Simulation summary

At the HSE level, H(As) in ordered In0.25Al0.75As [#215] (atomically ordered alloy) shows a d_NN(H–Al) at q = +2 of 1.74 Å, an off-center displacement of H (charge state +2) of 0.98 Å, a d_NN(H–Al) at q = 0 of 1.85 Å, an off-center displacement of H (charge state 0) of 1.33 Å, a d_NN(H–Al) at q = -1 of 1.59 Å and an off-center displacement of H (charge state -1) of 1.15 Å.